| compound | symmetry | functional | density of states within about 0.4 eV of the Fermi energy [states/eV per atom] |
|---|---|---|---|
| Li2NbO2 | C2/m | PBE | 0.195 |